Computed values

Q: What does PET-MAD-S 1.6 (machine-learned potential) give for tetragonal Ir2Rh(001) surface (I41/amd) (11.4 Å film)?
A: The surface energy γ is 2.77 J/m^2.